(001) Rb6PdGe4Cl24 surface (C2/m)
functional: r²SCAN+rVV10
specific surface energy: 0.09 J m-2

Nb3O7F (Cm), (001) surface
functional: r2SCAN
remark: may be polar
specific surface energy: 0.85 J m-2

(0001) MgS2O6Cl2 surface (P-3)
functional: r²SCAN+rVV10
specific surface energy: 0.05 J m-2

(100) Sr6Sn2N surface (Fm-3m)
functional: r2SCAN
specific surface energy: 0.67 J m-2